Simulation summary

1. hafnium gold boride HfAuB (Cmcm): DFT-r2SCAN average Bader volume per Hf atom 12.3 Å3, average Bader volume per Au atom 19.6 Å3, average Bader volume per B atom 10.2 Å3
2. Ba11(CN2)2N6 (P4_2/mnm): DFT-r2SCAN basal-plane hole effective mass 30 m0, hole eff. mass (c direction) 1.4 m0
3. Y2Rh4Sn3 intermetallic (Cmce): DFT-r2SCAN unscreened intraband plasma energy 2.95 eV, smallest eigenvalue of the unscreened plasma frequency tensor 2.44 eV, energy of the lowest plasmon mode 13.98 eV, −ε′/ε″ (633 nm) 0.01, percentage of solar radiation absorbed by an opaque slab 43 %, visible transmittance T_vis at a film thickness of 10 nm 26 %
4. Au2GeTe2 (P21/c): r2SCAN+rVV10 Vzz at the Ge nucleus 8.43 ×10²¹ V/m², germanium electric field gradient (EFG) asymmetry parameter 0.86, magnitude of CQ(Ge) 39.9 MHz, Ge NQR frequency ν_NQR (highest line) 6.24 MHz
5. yttrium ruthenium aluminum silicide Y3RuAl3Si2 (P-62m): DFT-r2SCAN imaginary part of the interband dielectric function at 0.5 eV 16, imaginary part of the interband dielectric function at 0.75 eV 20, imaginary part of the interband dielectric function at 1 eV 19, imaginary part of the interband dielectric function at 1.25 eV 22, imaginary part of the interband dielectric function at 1.5 eV 20, imaginary part of the interband dielectric function at 2 eV 17
6. LaRhZn intermetallic (C2/m): DFT-r2SCAN average Bader volume per La atom 22.3 Å3, average Bader volume per Rh atom 23.0 Å3, average Bader volume per Zn atom 18.0 Å3
7. calcium zinc oxide Ca3ZnO4 (P4/mmm): DFT-r2SCAN basal-plane hole effective mass 1.5 m0, hole eff. mass (c direction) 1.6 m0
8. Hf4NSe5 (C2/m): DFT-r2SCAN C11 134 GPa, C12 24.1 GPa, C13 21.8 GPa, C22 183 GPa, C23 45.7 GPa, C33 143 GPa